Calculated properties

monoclinic HfO2 (space group P21/c), Sc on Hf's site next to W on Hf's site, charge +2, spin 1/2, about C1 symmetry, nucleus: Hf with 7 O at 2.03 to 2.20 Å, 2.14 Å from the atom with the most spin | r²SCAN on HSE06 geometries | net unpaired spin inside the atomic Voronoi polyhedron -0.015 electrons